Within r2SCAN+rVV10, the reaction O-Hf(NEtMe)3* + H2Se → O-Hf(NEtMe)2(SeH)* + HNEtMe (co-reactant's ligand exchange; following O-H* + Hf(NEtMe)4 → O-Hf(NEtMe)3* + HNEtMe; the grafted Hf is bonded to one O and one OH of the surface) on silanol-terminated SiO₂(101) in the α-cristobalite structure, αOH = 4.9 OH/nm² (single silanols only) (1.63 nm² cell) (remark: other bonds change too) is found to have a ΔE_ZPE of the overall reaction, from separated reactants to separated products of 0.19 eV.

The reaction Al(CH3)2* → AlCH3* + CH3* (decomposition of an adsorbed fragment; the group's CH3 moves to a surface Si atom that is three or more bonds from its site, and its Al atom bonds to a surface Si atom that is two bonds from its site) at the two atoms of one dimer (Si-Al(CH3)2 and Si-CH3) on otherwise clean Si(001)-2×1 (2.36 nm² cell) was studied in r2SCAN+rVV10 (remark: a state with two lone dangling bonds may have a lower, spin-polarized form; the surface rearranged as it relaxed), where its change in zero-point energy on reaction equals 0.06 eV.

Within r2SCAN+rVV10, the reaction SiHCl* → SiCl* + H* (decomposition of an adsorbed fragment; the group's H moves to a surface Ge atom that is bonded to its site) bridging neighbouring atoms of two dimers in one row (Ge and Ge) on otherwise clean Si(001)-(2×1) with a Ge top layer (2.36 nm² cell) (remark: a state with two lone dangling bonds may have a lower, spin-polarized form; the initial surface has a lower form) is found to have a change in zero-point energy on reaction of -0.02 eV.

Within r2SCAN+rVV10, the reaction Ga(CH3)3(g) + H* → Ga(CH3)2* + CH4(g) (exchange with a surface group; the molecule's C atom bonds to the surface group's H atom, and the rest of the molecule stays on the surface) at a surface Ga atom on H-covered GaN(0001) surface (H on three top atoms in four, 1.05 nm² cell) (remark: other bonds change too; the product isn't quite the equation's) is found to have a ΔE_ZPE of the overall reaction, from separated reactants to separated products of 0.09 eV.

The etch step *Hf + *OH + HF(g) → *Hf-F + H2O(g) (HF turning OH into H2O) on aminated m-HfO₂(001) with 3.8 bridging NH₂ and 3.8 bridging OH per nm² (1.06 nm² cell) was studied in r2SCAN+rVV10 (remark: other bonds change too; the surface is metastable, as it has a lower form), where its zero-point contribution to the reaction energy with reactants and products both at infinite separation equals 0.00 eV.

Within r2SCAN+rVV10, the etch step (*Ge)GeF3 + H2O(g) → *GeH + GeF3(OH)(g) (H2O breaking the last Ge-Ge back bond; once the site has reacted with 2 HF) on (100) germanium with a 2×1 dimer reconstruction and every dimer atom singly H-terminated (1.28 nm² cell) (remark: may include the relief of strain in an etched pit) is found to have a ZPE contribution to the overall reaction energy (reactants and products both separated) of -0.04 eV.

The etch step (*N)2SiF2 + HCOOH(g) → (*N)SiF2(OCHO) + *NH (HCOOH breaking the Si-N back bond; once the site has reacted with 1 HF; the site also has a dative bond to *NH2) on NH₂/NH-terminated β-Si₃N₄(0001) (6.0 NH₂/nm², 6.0 NH/nm²) (1.50 nm² cell) was studied in r2SCAN+rVV10 (remark: other bonds change too), where its change in zero-point energy from the separated reactants to the product equals 0.02 eV.

Within r2SCAN+rVV10, the reaction O-H* + InMe2(dmp) → O-InMe(dmp)* + CH4 (first ligand exchange; dmp = 3-dimethylaminopropyl) on hydroxylated (010) surface of β-Ga₂O₃ with terminal and bridging OH densities of 5.8 and 5.8 nm⁻², respectively (1.37 nm² cell) (remark: other bonds change too) is found to have a ΔE_ZPE of the overall reaction, from separated reactants to separated products of -0.02 eV.